{"compound": "the reaction SiI2OH* → SiI2* + OH* on Ru/Si-terminated CsCl-type RuSi(110)", "method": "harmonic transition-state theory on r2SCAN+rVV10//rev-vdW-DF2", "remark": "the same calculation in rev-vdW-DF2 missed its lab check on barriers", "log10 of the forward rate coefficient in s⁻¹ at 200 °C": -2.6, "log10 of the forward rate coefficient in s⁻¹ at 300 °C": 0.0, "log10 of the forward rate coefficient in s⁻¹ at 400 °C": 1.9, "log10 of the reverse rate constant in s⁻¹ at 300 °C, per site at unit coverages": 12.0}
{"compound": "slab model of the orthorhombic Pca21 Hf0.5Zr0.5O2 (001) surface (free-standing, 6 cation layers)", "system": "c-axis polarization, alternating hafnium and zirconium planes, uptake of 4 H2O per face, negative face gaining 1 H⁺ from the positive face, both per 26 Å² cell", "method": "r2SCAN+rVV10", "remark": "not checked against measurements; some molecules are loosely bound and turn easily; sensitive to the arrangement of H; the k-mesh can miss a band edge", "χ (bulk CBM, P⁺ surface) [eV]": 1.99, "EA (bulk band edge, negative polar face) [eV]": 2.14}
{"compound": "amorphous SiO2 with a methylated surface, used as a model of SiOCH, having 2.8 Si-CH3 and 1.4 OH per square nanometer", "system": "reaction Ru(tmm)(CO)3 → Ru(tmm)(CO)2* + CO (Ru(tmm)(CO)3 = tricarbonyl(trimethylenemethane)ruthenium), at a gas pressure of 10 Pa, in a 1.45 nm² simulation cell", "method": "transition-state theory on ωB97M-V//r2SCAN+rVV10", "remark": "r2SCAN+rVV10 missed its lab check on sticking probabilities; one patch of a glass that a learned potential made; the slab may have a lower form; with estimated vibrations", "lg(k/s⁻¹) for the reaction starting from the adsorbed state, 250 °C": -3.7}
{"compound": "anatase-phase TiO2 with 2 Bi substituted for Ti and 1 O atom removed in a cell of 8 formula units", "system": "lowest-energy arrangement identified, zero stress, space group P-1", "method": "HSE06 on r2SCAN+rVV10 geometries", "remark": "not checked against measurements; the anatase cell is probably only metastable", "computed electronic band gap [eV]": 3.68}
{"compound": "Si2N2O", "space_group": "Cmc21", "system": "F on O's site next to a vacancy of Si, charge -1, spin 1, about C1 symmetry, nucleus: Si with 1 O at 1.62 Å and 3 N at 1.69 to 1.74 Å, 3.41 Å from the atom with the most spin", "method": "DD-PBE0 on HSE06 geometries", "remark": "the isotropic part lacks core polarization", "isotropic hyperfine constant a(²⁹Si) [MHz]": 18.0, "axial spin-dipolar term b of the ²⁹Si A-tensor (A∥ = a_iso + 2b) [MHz]": -0.96}
{"compound": "H-terminated Si(100)-(2×1) (one H per dimer atom)", "system": "Cl atom (bonded to Zr; one of 4 alike) of intact adsorbed ZrCl4, adsorbed at an areal density of 0.85/nm²", "method": "r2SCAN ΔSCF on r2SCAN+rVV10 geometries", "remark": "its lab check passed, but had no case like this", "BE(Cl 2p3/2) relative to E_vac of the surface prior to adsorption (single-line experimental calibration) [eV]": 204.25}
{"compound": "monoclinic HfO2", "space_group": "P21/c", "system": "interstitial Mo, net spin 1 μB at charge -1 and 0 μB at charge -2", "method": "DFT-r2SCAN", "remark": "the carrier changes its orbital on the way; such barriers missed their lab check, and real ones can be far lower", "classical activation energy for electron capture at charge -1, from the CC diagram [eV]": 0.20, "electron capture barrier from Marcus theory (initial charge state -1) [eV]": 0.14}
{"compound": "antipolar o-ZrO2 (001) film (Pbca, freestanding, 6 cation layers thick)", "system": "+1.5% biaxially strained bare slab, indexed to a 10.1 × 5.3 × 5.1 Å cell", "method": "r2SCAN+rVV10", "remark": "not checked against measurements", "average surface M–O_2c bond length [Å]": 1.97, "Bader partial charge averaged over surface oxygen atoms bridging 2 cations [e]": -1.23, "average surface M–O_3c bond length [Å]": 2.14, "Bader partial charge averaged over surface oxygen atoms bridging 3 cations [e]": -1.35, "average surface M–O_4c bond length [Å]": 2.26, "Bader partial charge averaged over surface oxygen atoms bridging 4 cations [e]": -1.39}